## nickel aluminum zirconium nitride Ni₂AlZr₂N₅ [P3m1]
r2SCAN results
formation enthalpy: -0.87 eV atom⁻¹

## AuCo₂Cu₂CaGe₂O₁₂ [Pnnn]
r2SCAN results
formation enthalpy: -1.37 eV atom⁻¹

## BaNi₂Fe₈O₁₉Te₂ [R3]
r2SCAN+U+rVV10 results
formation enthalpy: -1.64 eV atom⁻¹

## holmium ruthenium boride HoRuB₂ [Pnma]
r2SCAN results
formation enthalpy: -0.69 eV atom⁻¹